1. β-strontium disilicide, conduction electrons: HSE06 with spin–orbit coupling 900 K Seebeck coefficient when doped to 1e+18 carriers per cubic centimeter -3 μV/K, 900 K Seebeck coefficient when doped to 1e+19 carriers per cubic centimeter -3 μV/K, 900 K Seebeck coefficient when doped to 1e+20 carriers per cubic centimeter -4 μV/K, 900 K Seebeck coefficient when doped to 1e+21 carriers per cubic centimeter -4 μV/K
2. PbSe [Cmcm], electrons: HSE06 with spin–orbit coupling 900 K Seebeck coefficient when doped to 1e+18 carriers per cubic centimeter -473 μV/K, 900 K Seebeck coefficient when doped to 1e+19 carriers per cubic centimeter -448 μV/K, 900 K Seebeck coefficient when doped to 1e+20 carriers per cubic centimeter -264 μV/K, 900 K Seebeck coefficient when doped to 1e+21 carriers per cubic centimeter -109 μV/K
3. Mg6ZrS8 [Fm-3m], hole transport: r²SCAN with spin–orbit coupling 900 K Seebeck coefficient when doped to 1e+18 carriers per cubic centimeter 779 μV/K, 900 K Seebeck coefficient when doped to 1e+19 carriers per cubic centimeter 581 μV/K, 900 K Seebeck coefficient when doped to 1e+20 carriers per cubic centimeter 383 μV/K, 900 K Seebeck coefficient when doped to 1e+21 carriers per cubic centimeter 190 μV/K
4. MgZn3Se4 [I-42m], conduction electrons: r²SCAN with spin–orbit coupling 900 K Seebeck coefficient when doped to 1e+18 carriers per cubic centimeter -400 μV/K, 900 K Seebeck coefficient when doped to 1e+19 carriers per cubic centimeter -211 μV/K, 900 K Seebeck coefficient when doped to 1e+20 carriers per cubic centimeter -74 μV/K
5. Ba8Bi4O17 [P1], conduction electrons: HSE06 with spin–orbit coupling 900 K Seebeck coefficient when doped to 1e+18 carriers per cubic centimeter -615 μV/K, 900 K Seebeck coefficient when doped to 1e+19 carriers per cubic centimeter -417 μV/K, 900 K Seebeck coefficient when doped to 1e+20 carriers per cubic centimeter -222 μV/K, 900 K Seebeck coefficient when doped to 1e+21 carriers per cubic centimeter -36 μV/K
6. silver(I) selenite [P21/c], hole transport: r²SCAN with spin–orbit coupling 900 K Seebeck coefficient when doped to 1e+18 carriers per cubic centimeter 848 μV/K, 900 K Seebeck coefficient when doped to 1e+19 carriers per cubic centimeter 649 μV/K, 900 K Seebeck coefficient when doped to 1e+20 carriers per cubic centimeter 451 μV/K, 900 K Seebeck coefficient when doped to 1e+21 carriers per cubic centimeter 254 μV/K
7. dysprosium oxide telluride [I4/mmm], hole transport: r²SCAN with spin–orbit coupling 900 K Seebeck coefficient when doped to 1e+18 carriers per cubic centimeter 736 μV/K, 900 K Seebeck coefficient when doped to 1e+19 carriers per cubic centimeter 541 μV/K, 900 K Seebeck coefficient when doped to 1e+20 carriers per cubic centimeter 343 μV/K, 900 K Seebeck coefficient when doped to 1e+21 carriers per cubic centimeter 152 μV/K
8. Zn3BeSe4 [I-42m], hole transport: HSE06 with spin–orbit coupling 900 K Seebeck coefficient when doped to 1e+18 carriers per cubic centimeter 667 μV/K, 900 K Seebeck coefficient when doped to 1e+19 carriers per cubic centimeter 470 μV/K, 900 K Seebeck coefficient when doped to 1e+20 carriers per cubic centimeter 278 μV/K, 900 K Seebeck coefficient when doped to 1e+21 carriers per cubic centimeter 126 μV/K
9. inverse spinel dizinc stannate [Imma], hole transport: r²SCAN with spin–orbit coupling 900 K Seebeck coefficient when doped to 1e+18 carriers per cubic centimeter 798 μV/K, 900 K Seebeck coefficient when doped to 1e+19 carriers per cubic centimeter 601 μV/K, 900 K Seebeck coefficient when doped to 1e+20 carriers per cubic centimeter 402 μV/K, 900 K Seebeck coefficient when doped to 1e+21 carriers per cubic centimeter 201 μV/K
10. CuAu-ordered GaAlN2 [P-4m2], holes: HSE06 with spin–orbit coupling 900 K Seebeck coefficient when doped to 1e+18 carriers per cubic centimeter 803 μV/K, 900 K Seebeck coefficient when doped to 1e+19 carriers per cubic centimeter 605 μV/K, 900 K Seebeck coefficient when doped to 1e+20 carriers per cubic centimeter 408 μV/K, 900 K Seebeck coefficient when doped to 1e+21 carriers per cubic centimeter 222 μV/K
11. Ba2CuScO4 [P4/mmm], conduction electrons: r²SCAN with spin–orbit coupling 900 K Seebeck coefficient when doped to 1e+18 carriers per cubic centimeter -758 μV/K, 900 K Seebeck coefficient when doped to 1e+19 carriers per cubic centimeter -560 μV/K, 900 K Seebeck coefficient when doped to 1e+20 carriers per cubic centimeter -363 μV/K, 900 K Seebeck coefficient when doped to 1e+21 carriers per cubic centimeter -173 μV/K
12. CaB5O7F3 [Cmc21], hole transport: r²SCAN with spin–orbit coupling 900 K Seebeck coefficient when doped to 1e+18 carriers per cubic centimeter 803 μV/K, 900 K Seebeck coefficient when doped to 1e+19 carriers per cubic centimeter 604 μV/K, 900 K Seebeck coefficient when doped to 1e+20 carriers per cubic centimeter 406 μV/K, 900 K Seebeck coefficient when doped to 1e+21 carriers per cubic centimeter 209 μV/K
13. SrCaHf2O6 [Imm2], conduction electrons: HSE06 with spin–orbit coupling 900 K Seebeck coefficient when doped to 1e+18 carriers per cubic centimeter -605 μV/K, 900 K Seebeck coefficient when doped to 1e+19 carriers per cubic centimeter -408 μV/K, 900 K Seebeck coefficient when doped to 1e+20 carriers per cubic centimeter -220 μV/K, 900 K Seebeck coefficient when doped to 1e+21 carriers per cubic centimeter -97 μV/K
14. CdH10C8O12 [P-1], conduction electrons: HSE06 with spin–orbit coupling 900 K Seebeck coefficient when doped to 1e+18 carriers per cubic centimeter -743 μV/K, 900 K Seebeck coefficient when doped to 1e+19 carriers per cubic centimeter -544 μV/K, 900 K Seebeck coefficient when doped to 1e+20 carriers per cubic centimeter -345 μV/K, 900 K Seebeck coefficient when doped to 1e+21 carriers per cubic centimeter -136 μV/K
15. MgTa2N4 [Cmcm], conduction electrons: r²SCAN with spin–orbit coupling (remark: The undoped crystal's own electrons and holes change the coefficient by 10 μV/K or more up to 10¹⁸ per cm³ at 900 K, and the second set's often at heavier doping and lower temperature too. Those values hang on the gap, and on giving electrons and holes the same relaxation time. r2SCAN usually makes a gap too narrow. HSE06 gives these bands a gap of 1.29 eV) 900 K Seebeck coefficient when doped to 1e+18 carriers per cubic centimeter -360 μV/K, 900 K Seebeck coefficient when doped to 1e+19 carriers per cubic centimeter -428 μV/K, 900 K Seebeck coefficient when doped to 1e+20 carriers per cubic centimeter -242 μV/K, 900 K Seebeck coefficient when doped to 1e+21 carriers per cubic centimeter -91 μV/K
16. BaVO2(PO4) [P21/c], holes: r²SCAN with spin–orbit coupling 900 K Seebeck coefficient when doped to 1e+18 carriers per cubic centimeter 797 μV/K, 900 K Seebeck coefficient when doped to 1e+19 carriers per cubic centimeter 598 μV/K, 900 K Seebeck coefficient when doped to 1e+20 carriers per cubic centimeter 400 μV/K, 900 K Seebeck coefficient when doped to 1e+21 carriers per cubic centimeter 207 μV/K